DFT results

NbCoSi (niobium cobalt silicide) in P4/nmm, tetragonal by HSE06 -> density of states within about 0.4 eV of the Fermi level 0.337 states/eV per atom
Pt4 S1 Se7 in P3m1, trigonal by r2SCAN+SOC -> density of states within about 0.4 eV of the Fermi level 0.183 states/eV per atom
Pd7Cu3 intermetallic in C2/m, monoclinic, neutral palladium vacancy (site 2 of 4), 30-site supercell by r2SCAN -> density of states within about 0.4 eV of the Fermi level 0.980 states/eV per atom
BaSr2Mg in C2/m, neutral Sr-on-Ba antisite, 32-atom cell by PBEsol -> density of states within about 0.4 eV of the Fermi level 1.181 states/eV per atom
MgPd2Ga intermetallic in P4/mmm, tetragonal, neutral gallium-on-palladium antisite defect, 32-site supercell by mBEEF -> density of states within about 0.4 eV of the Fermi level 0.356 states/eV per atom
La2ScPd4Si3 (lanthanum scandium palladium silicide) in C222, orthorhombic by HSE06 -> density of states within about 0.4 eV of the Fermi level 0.481 states/eV per atom
PtIn2 in Fm-3m, Sn substituting for Pt, 6.25% Sn by optB88-vdW (remark: doubtful) -> density of states within about 0.4 eV of the Fermi level 0.396 states/eV per atom
LaNiP (lanthanum nickel phosphide) in P63/mmc, hexagonal, selenium replacing phosphorus, 1 out of 12 by r2SCAN -> density of states within about 0.4 eV of the Fermi level 0.526 states/eV per atom
TiNbAl3Pt3 intermetallic in Pmm2, orthorhombic by HSE06 -> density of states within about 0.4 eV of the Fermi level 0.437 states/eV per atom, shear modulus (Hill average) 78.65 GPa, Young's modulus (Hill average) 205.1 GPa, highest zone-centre vibration of the computed cell 347.1 cm⁻¹, Poisson's ratio (Hill average) 0.304, longitudinal speed of sound in a polycrystal 5.069 km/s
Ca2Pt2Sn in C2/m, Ge substituting for Sn, 1 in 6 by HSE06 -> density of states within about 0.4 eV of the Fermi level 0.341 states/eV per atom
As2 Bi1 Se1 Y4 in P2/m, monoclinic, neutral yttrium vacancy (next to 3 As, 2 Bi and 1 Se), 32-site supercell by r2SCAN+D3(BJ)-ATM -> density of states within about 0.4 eV of the Fermi level 0.179 states/eV per atom
Zr3Co2Ga4 intermetallic in P-6, hexagonal, neutral cobalt-on-gallium antisite defect (9-fold site), 27-site supercell by r2SCAN -> density of states within about 0.4 eV of the Fermi level 0.661 states/eV per atom
Pd3NiGe4 (palladium nickel germanide) in Pm, monoclinic by TASK -> density of states within about 0.4 eV of the Fermi level 0.270 states/eV per atom
rutile VO2 in P42/mnm, tetragonal, phosphorus replacing oxygen, 1 out of 16 by PBEsol -> density of states within about 0.4 eV of the Fermi level 0.443 states/eV per atom, spin polarisation near the Fermi level 65.31 %, net spin moment of the cell 6.991 μB, largest spin moment on one atom 1.018 μB
TaIrCo4 intermetallic in F-43m, cubic, iron replacing cobalt, 1 out of 16 by PBEsol -> density of states within about 0.4 eV of the Fermi level 1.304 states/eV per atom, spin polarisation near the Fermi level -44.44 %, net spin moment of the cell 21.58 μB, largest spin moment on one atom 2.181 μB
TiCu3Zn4 intermetallic in P4/mmm, tetragonal, neutral zinc-on-titanium antisite defect, 32-site supercell by HISS -> density of states within about 0.4 eV of the Fermi level 0.291 states/eV per atom
Zr4O (zirconium oxide) in R-3, rhombohedral, neutral interstitial zirconium, 30-site supercell by PBEsol -> density of states within about 0.4 eV of the Fermi level 0.728 states/eV per atom
Ru2B3 (ruthenium boride) in P63/mmc, hexagonal, niobium replacing ruthenium, 1 out of 16 by BEEF-vdW -> density of states within about 0.4 eV of the Fermi level 0.240 states/eV per atom
Ta3V3Si2 (tantalum vanadium silicide) in R32, rhombohedral by r2SCAN+SOC -> density of states within about 0.4 eV of the Fermi level 1.061 states/eV per atom
Na5Li3 intermetallic in Im-3m, cubic by mBEEF -> density of states within about 0.4 eV of the Fermi level 0.425 states/eV per atom
double perovskite Sr2IrCuO6 by r2SCAN (remark: not the ground state) -> density of states within about 0.4 eV of the Fermi level 0.278 states/eV per atom, spin polarisation near the Fermi level 23.99 %, largest spin moment on one atom 1.298 μB
SrMg6Ge2 (strontium magnesium germanide) in P4/mmm, tetragonal by PBEsol -> density of states within about 0.4 eV of the Fermi level 0.358 states/eV per atom
Nb2Sn2S7Se in P3m1, neutral S-on-Sn antisite (site 2 of 2), 36-atom cell by r2SCAN+D3(BJ) -> density of states within about 0.4 eV of the Fermi level 0.329 states/eV per atom
cubic BaFeO3, chromium replacing iron, 1 out of 7 by HSE06 -> density of states within about 0.4 eV of the Fermi level 0.007 states/eV per atom, net spin moment of the cell 26 μB, largest spin moment on one atom 4.007 μB